Calculated properties

crystal  space group  functional  formation energy from the elements [eV/atom]
KScO2  P63/mmc  HSE06  -2.9
Mn4Cu7KGe4Se16  No. 1  HSE06  -0.6
GeMo2O6  No. 136  r²SCAN  -2.0
La4O4Te  No. 139  r²SCAN+D4  -3.2
TlRb2AsO3  No. 198  r²SCAN  -1.5
Zr10ON10  No. 156  r²SCAN  -2.0
SnPbF8  No. 12  r²SCAN+rVV10  -2.4
Ti8Au3N6  No. 166  r²SCAN  -1.5